MgZnO2 (space group Pmc21), Hf on Mg's site, an ordered alloy, with the pure elements as reservoirs by r2SCAN with HSE06 band edges (remark: not checked against measurements) => energy of defect formation with the Fermi level at the gap centre -2.77 eV, ground-state defect charge for E_F − E_V = E_g/2 2 e
Al7BN8 (space group Cm), Au on B's site, an ordered alloy, with the pure elements as reservoirs by rev-vdW-DF2 with HSE06 band edges (remark: not converged with the cell's size; not checked against measurements) => energy of defect formation with the Fermi level at the gap centre 4.31 eV, ground-state defect charge for E_F − E_V = E_g/2 -2 e
cristobalite-like germanium diselenide (space group I-42d, No. 122), substitutional Be impurity at the Ge site (Be_Ge), μ_i = μ_i(pure element) for every species by rev-vdW-DF2 with HSE06 band edges (remark: not checked against measurements) => energy of defect formation with the Fermi level at the gap centre 0.19 eV, ground-state defect charge for E_F − E_V = E_g/2 -2 e
zinc blende boron phosphide, substitutional Se impurity at the P site (Se_P), μ_i = μ_i(pure element) for every species by r2SCAN with HSE06 band edges (remark: not checked against measurements) => energy of defect formation with the Fermi level at the gap centre 1.85 eV, ground-state defect charge for E_F − E_V = E_g/2 1 e
GaAlSb2 (space group P-4m2, No. 115), substitutional B impurity at the Sb site (B_Sb), ordered structure, atoms exchanged with the bulk elements by rev-vdW-DF2 with HSE06 band edges (remark: not checked against measurements) => energy of defect formation with the Fermi level at the gap centre 1.59 eV, ground-state defect charge for E_F − E_V = E_g/2 -2 e
rutile germanium dioxide, substitutional Ca impurity at the Ge site (Ca_Ge), μ_i = μ_i(pure element) for every species by hybrid DFT (HSE06) (remark: not checked against measurements) => energy of defect formation with the Fermi level at the gap centre 1.74 eV, ground-state defect charge for E_F − E_V = E_g/2 -2 e, defect formation energy of the 0 charge state for E_F at the valence band edge 4.15 eV, defect formation energy of the -1 charge state for E_F at the valence band edge 4.67 eV, defect formation energy of the -2 charge state for E_F at the valence band edge 5.51 eV
InAl3P4 (space group P-43m, No. 215), substitutional Ru impurity at the In site (Ru_In), ordered alloy, under the most favorable growth conditions for the defect, Δμ_Ru = -0.72 eV and Δμ_In = -0.09 eV relative to the elemental phases by r2SCAN with HSE06 band edges (remark: not checked against measurements) => energy of defect formation with the Fermi level at the gap centre 2.62 eV
cubic zinc telluride, Li interstitial defect (Li_i), μ_i = μ_i(pure element) for every species by hybrid DFT (HSE06) (remark: a lower state may be missing; not checked against measurements) => energy of defect formation with the Fermi level at the gap centre -0.39 eV, ground-state defect charge for E_F − E_V = E_g/2 1 e, defect formation energy of the +1 charge state for E_F at the valence band edge -1.55 eV
InAl3As4 (space group P-43m, No. 215), substitutional Sc impurity at the In site (Sc_In), ordered structure, atoms exchanged with the bulk elements by hybrid DFT (HSE06) (remark: a hybrid suits this metal reservoir poorly; not checked against measurements) => energy of defect formation with the Fermi level at the gap centre -1.04 eV, ground-state defect charge for E_F − E_V = E_g/2 0.00 e, defect formation energy of the 0 charge state for E_F at the valence band edge -1.04 eV
In3AlAs4 (space group P-43m), Nb on Al's site, an ordered alloy, with the pure elements as reservoirs by r2SCAN+rVV10 with HSE06 band edges (remark: not checked against measurements) => energy of defect formation with the Fermi level at the gap centre 1.77 eV, ground-state defect charge for E_F − E_V = E_g/2 1 e
zinc-blende CdS (space group F-43m), interstitial K, with the pure elements as reservoirs by r2SCAN with HSE06 band edges (remark: a lower state may be missing; not checked against measurements) => energy of defect formation with the Fermi level at the gap centre -0.20 eV, ground-state defect charge for E_F − E_V = E_g/2 1 e
Ga7AlAs8 (space group F-43m), S on As's site, an ordered alloy, on the 16e site with 1 Al + 3 Ga neighbours at a mean 2.45 Å, with the pure elements as reservoirs by r2SCAN with HSE06 band edges (remark: not checked against measurements) => energy of defect formation with the Fermi level at the gap centre -0.24 eV, ground-state defect charge for E_F − E_V = E_g/2 1 e
Zn2SnO4 (space group P4122), Li on Zn's site, on the 4a site with 6 O neighbours at a mean 2.12 Å, with the pure elements as reservoirs by rev-vdW-DF2 with HSE06 band edges (remark: not checked against measurements) => energy of defect formation with the Fermi level at the gap centre 0.08 eV, ground-state defect charge for E_F − E_V = E_g/2 -1 e
1T-hafnium disulfide, substitutional Na impurity at the Hf site (Na_Hf), μ_i = μ_i(pure element) for every species by hybrid DFT (HSE06) (remark: a hybrid suits this metal reservoir poorly; not checked against measurements) => energy of defect formation with the Fermi level at the gap centre 5.54 eV, ground-state defect charge for E_F − E_V = E_g/2 -3 e, defect formation energy of the +1 charge state for E_F at the valence band edge 6.13 eV, defect formation energy of the -3 charge state for E_F at the valence band edge 8.34 eV
rhombohedral bismuth telluride, substitutional Pd impurity at the Bi site (Pd_Bi), μ_i = μ_i(pure element) for every species by r2SCAN+rVV10 with HSE06 band edges (remark: not checked against measurements) => energy of defect formation with the Fermi level at the gap centre 0.99 eV, ground-state defect charge for E_F − E_V = E_g/2 0.00 e
Al2SbAs (space group P-4m2, No. 115), substitutional Pd impurity at the Al site (Pd_Al), ordered structure, atoms exchanged with the bulk elements by rev-vdW-DF2 with HSE06 band edges (remark: not checked against measurements) => energy of defect formation with the Fermi level at the gap centre 1.60 eV, ground-state defect charge for E_F − E_V = E_g/2 0.00 e
Ge4SeS3 (space group P-1, No. 2), substitutional C impurity at the Ge site (C_Ge), ordered alloy phase, 2i site with 2 S and 1 Se in the first coordination shell, ⟨d⟩ = 2.47 Å, atoms exchanged with pure-element reservoirs by rev-vdW-DF2 with HSE06 band edges (remark: not checked against measurements) => energy of defect formation with the Fermi level at the gap centre 3.92 eV, ground-state defect charge for E_F − E_V = E_g/2 0.00 e
cubic cadmium telluride, substitutional La impurity at the Cd site (La_Cd), μ_i = μ_i(pure element) for every species by r2SCAN+rVV10 with HSE06 band edges (remark: not checked against measurements) => energy of defect formation with the Fermi level at the gap centre -1.94 eV, ground-state defect charge for E_F − E_V = E_g/2 1 e
Ge4Se3S (space group P-1, No. 2), O interstitial defect (O_i), ordered structure, atoms exchanged with the bulk elements by hybrid DFT (HSE06) (remark: a lower state may be missing; not checked against measurements) => energy of defect formation with the Fermi level at the gap centre -1.25 eV, ground-state defect charge for E_F − E_V = E_g/2 0.00 e, defect formation energy of the 0 charge state for E_F at the valence band edge -1.25 eV, defect formation energy of the -2 charge state for E_F at the valence band edge 0.85 eV
o-hafnium oxide (space group Pca21, No. 29), substitutional Fe impurity at the Hf site (Fe_Hf), μ_i = μ_i(pure element) for every species by r2SCAN with HSE06 band edges (remark: not checked against measurements) => energy of defect formation with the Fermi level at the gap centre 6.84 eV, ground-state defect charge for E_F − E_V = E_g/2 -1 e
ferroelectric LiNbO3 (space group R3c), B on Nb's site, with the pure elements as reservoirs by rev-vdW-DF2 with HSE06 band edges (remark: not checked against measurements) => energy of defect formation with the Fermi level at the gap centre 4.68 eV, ground-state defect charge for E_F − E_V = E_g/2 -2 e
Aurivillius-phase strontium bismuth tantalate (space group Cmc21, No. 36), substitutional Sn impurity at the Ta site (Sn_Ta), μ_i = μ_i(pure element) for every species by r2SCAN with HSE06 band edges (remark: not checked against measurements) => energy of defect formation with the Fermi level at the gap centre 5.67 eV, ground-state defect charge for E_F − E_V = E_g/2 -1 e
zinc blende ZnS (space group F-43m, No. 216), O interstitial defect (O_i), μ_i = μ_i(pure element) for every species by hybrid DFT (HSE06) (remark: a lower state may be missing; not checked against measurements) => energy of defect formation with the Fermi level at the gap centre 0.51 eV, ground-state defect charge for E_F − E_V = E_g/2 0.00 e, defect formation energy of the +1 charge state for E_F at the valence band edge 0.09 eV, defect formation energy of the 0 charge state for E_F at the valence band edge 0.51 eV, defect formation energy of the -2 charge state for E_F at the valence band edge 5.16 eV
cubic lanthanum oxide (space group Ia-3, No. 206), substitutional Pb impurity at the La site (Pb_La), site 8a, first shell 6 × O at 2.45 Å on average, μ_i = μ_i(elemental) by rev-vdW-DF2 with HSE06 band edges (remark: not checked against measurements) => energy of defect formation with the Fermi level at the gap centre 6.06 eV, ground-state defect charge for E_F − E_V = E_g/2 -1 e
bixbyite scandium oxide, substitutional Se impurity at the O site (Se_O), μ_i = μ_i(pure element) for every species by rev-vdW-DF2 with HSE06 band edges (remark: not checked against measurements) => energy of defect formation with the Fermi level at the gap centre 6.16 eV, ground-state defect charge for E_F − E_V = E_g/2 0.00 e
Ga3AlP4 (space group P-43m, No. 215), Ru interstitial defect (Ru_i), ordered structure, atoms exchanged with the bulk elements by rev-vdW-DF2 with HSE06 band edges (remark: a lower state may be missing; not checked against measurements) => energy of defect formation with the Fermi level at the gap centre 3.11 eV, ground-state defect charge for E_F − E_V = E_g/2 1 e
Zn4SeS3 (space group P-43m, No. 215), substitutional Ge impurity at the S site (Ge_S), ordered structure, atoms exchanged with the bulk elements by rev-vdW-DF2 with HSE06 band edges (remark: not checked against measurements) => energy of defect formation with the Fermi level at the gap centre 3.97 eV, ground-state defect charge for E_F − E_V = E_g/2 0.00 e
rhombohedral LaAlO3 (space group R-3c), Mn on Al's site, with the pure elements as reservoirs by rev-vdW-DF2 with HSE06 band edges (remark: not checked against measurements) => energy of defect formation with the Fermi level at the gap centre 3.29 eV, ground-state defect charge for E_F − E_V = E_g/2 1 e
GaAl3P4 (space group P-43m, No. 215), substitutional Cd impurity at the Ga site (Cd_Ga), ordered structure, atoms exchanged with the bulk elements by r2SCAN with HSE06 band edges (remark: not checked against measurements) => energy of defect formation with the Fermi level at the gap centre 1.22 eV, ground-state defect charge for E_F − E_V = E_g/2 -1 e
BiSbTe3 (space group P2/m, No. 10), substitutional Zn impurity at the Sb site (Zn_Sb), ordered structure, atoms exchanged with the bulk elements by hybrid DFT (HSE06) (remark: an unsure finite-size correction; not checked against measurements) => energy of defect formation with the Fermi level at the gap centre -0.51 eV, ground-state defect charge for E_F − E_V = E_g/2 -1 e, defect formation energy of the -1 charge state for E_F at the valence band edge -0.19 eV
2H-MoSe2 (space group P63/mmc), Ca on Mo's site, with the pure elements as reservoirs by rev-vdW-DF2 with HSE06 band edges (remark: not checked against measurements) => energy of defect formation with the Fermi level at the gap centre 1.67 eV, ground-state defect charge for E_F − E_V = E_g/2 -1 e
Pb2ZrTiO6 (PZT 50/50) (space group R3m, No. 160), substitutional Pd impurity at the Ti site (Pd_Ti), μ_i = μ_i(pure element) for every species by r2SCAN with HSE06 band edges (remark: not checked against measurements) => energy of defect formation with the Fermi level at the gap centre 9.00 eV, ground-state defect charge for E_F − E_V = E_g/2 0.00 e